DFT results

1. Sn$_2$GeSeTe$_2$ (space group P3m1, #156), (11$\bar{2}$0) facet, slab thickness = 6.4 Å: DFT-PBEsol E$_{vac}$ − E$_{CBM}$ 4.22 eV
2. Sn$_4$Pb$_3$GeSe$_8$, sheet: HSEsol (remark: doubtful) E$_{vac}$ − E$_{CBM}$ 3.11 eV
3. HfSe$_2$, sheet: r2SCAN+rVV10 E$_{vac}$ − E$_{CBM}$ 4.96 eV
4. Na2Ag3Cl5 (space group C2/m), (010) surface, 5.9 Å film: PBE+D3 E$_{vac}$ − E$_{CBM}$ 2.95 eV
5. CsRbO$_2$ (space group Imm2, #44), (100) facet, slab thickness = 10.5 Å: HSE06@PBE E$_{vac}$ − E$_{CBM}$ 0.91 eV
6. GeSb$_2$Se$_2$Te$_2$ (space group R3m, #160), sheet, 1 layer thick: HSE03 (remark: doubtful) E$_{vac}$ − E$_{CBM}$ 5.37 eV
7. BN (space group Fmm2, #42), sheet, 1 layer thick: TPSS E$_{vac}$ − E$_{CBM}$ 0.98 eV; vs measured: BN (cubic, F-43m): electron affinity -0.3 eV
8. Al2AsBi (space group R3m), (11-20) surface, 8.4 Å film: revPBE E$_{vac}$ − E$_{CBM}$ 3.90 eV
9. wurtzite ZnS (space group P63mc), (11-20) surface, 11.3 Å film: PBE+D3(BJ) E$_{vac}$ − E$_{CBM}$ 3.52 eV; vs measured: ZnS (phase not stated): electron affinity 3.8 eV
10. Ga$_2$SeS (space group P6$_3$mc, #186), sheet, thickness of 2 layers: HSE06@PBE (remark: doubtful) E$_{vac}$ − E$_{CBM}$ 3.35 eV
11. BaZnAsF (space group P4/nmm, #129), (100) facet, slab thickness = 8.4 Å: PBE+D3(BJ) E$_{vac}$ − E$_{CBM}$ 2.58 eV
12. Bi$_2$O$_2$Te (space group I4/mmm, #139), (101) facet, slab thickness = 11.4 Å: DFT-PBEsol E$_{vac}$ − E$_{CBM}$ 3.41 eV
13. In2SeS (space group Cm), sheet, 3 layers: DFT (LDA) E$_{vac}$ − E$_{CBM}$ 4.28 eV
14. In3Ga2P2As3 (space group R3m), (11-20) surface, 8.4 Å film: DFT-PBE E$_{vac}$ − E$_{CBM}$ 3.98 eV
15. chalcostibite CuSbS2 (space group Pnma), (100) surface, 9.0 Å film: hybrid DFT (HSE06) E$_{vac}$ − E$_{CBM}$ 4.58 eV; vs measured: CuSbS2 (Pnma): electron affinity 3.43 eV (XPS)
16. Hf$_2$N$_2$O (space group C2/c, #15), (001) facet, slab thickness = 7.2 Å: PBE0@PBE E$_{vac}$ − E$_{CBM}$ 3.15 eV